Calculated properties

Task: estimate the r²SCAN result for a substitutional gallium impurity at the aluminum site (Ga_Al) in Ti2Rh2CoCuAl2 in P-4m2 (1 in every 8 substituted).
Answer: electronic DOS in a window of about ±0.4 eV centered on the Fermi energy 0.494 states/eV per atom, spin polarization around the Fermi energy 32.50 %, total spin moment per cell 5.577 Bohr magnetons and largest on-site spin moment 1.428 Bohr magnetons

Task: estimate the GGA-PBEsol result for Pd4Te in Fdd2.
Answer: theoretical Eg 0.00 eV

Q: What does HSE06 give for a neutral Sr vacancy in SrCa2YPt in P4/mmm (30-atom cell, from the pure elements) (remark: doubtful: it includes the strain energy of another functional's geometry)?
A: The E_f is 0.92 eV.

Task: estimate the LDA result for neutral antisite magnesium on the zinc sublattice (Mg_Zn) in a sheet of MgZnBi (relative to the pure elements, supercell of 24 atoms) (remark: doubtful: it includes the strain energy of another functional's geometry).
Answer: E_f -0.19 eV

Q: What does PET-OMat-S+D3(BJ) (machine-learned potential) give for neutral antisite rubidium on the calcium sublattice (Rb_Ca) in RbCaCl3 in R3c (relative to the pure elements, supercell of 40 atoms)?
A: The E_f is 3.63 eV.

Q: What does OFR2 give for a substitutional barium impurity at the yttrium site (Ba_Y) (site 1 of 2) in Y6PAs5 in C2/m (1 in every 18 substituted)?
A: The electronic DOS in a window of about ±0.4 eV centered on the Fermi energy is 0.170 states/eV per atom.

Q: What does r²SCAN give for SrCoGa5 in P4/mmm?
A: The a is 4.291 Å and the unit-cell edge length c is 7.008 Å.

Q: What does HSE06 give for the (110) surface of B19 WIr in Pmma (5.9 Å film)?
A: The E_vac − EF is 4.67 eV.